AlSb0.0625P0.9375/GaP heterostructure (substrate: Al0.875Ga0.125P(110)) by HSE06+SOC => conduction band offset (GaP relative to AlSb0.0625P0.9375) 0.606 eV, valence band offset (AlSb0.0625P0.9375 relative to GaP) -0.193 eV, computed bandgap of AlSb0.0625P0.9375 1.790 eV, computed bandgap of GaP 2.204 eV
GaP0.5As0.5/Al0.875In0.125P heterostructure (substrate: GaP(001)) by HSE06+SOC => conduction band offset (Al0.875In0.125P relative to GaP0.5As0.5) -0.531 eV, valence band offset (GaP0.5As0.5 relative to Al0.875In0.125P) 0.809 eV, computed bandgap of GaP0.5As0.5 1.816 eV, computed bandgap of Al0.875In0.125P 2.093 eV